Simulation summary

Formula  Symmetry  Case  Theory  Remark  Result
triclinic C2H4FNS  P-1  at 3 GPa  HSE06+D3  doubtful: two programs disagree under rev-vdW-DF2  shortest H–X distance (X in the first shell) 1.011 Å
monoclinic C6H2F4O2  P2_1/c  -  HSE06+D3  -  shortest H–X distance (X in the first shell) 0.985 Å; largest H–ligand distance in the first coordination shell 0.985 Å
monoclinic C2H4N2O2  P2_1/c  -  HSE06+D3  -  shortest H–X distance (X in the first shell) 1.036 Å; largest H–ligand distance in the first coordination shell 1.093 Å
C11H15CuCl2N2O2  P1  at 2 GPa  r2SCAN+D3(BJ)  doubtful: two programs disagree under rVV10  shortest H–X distance (X in the first shell) 0.975 Å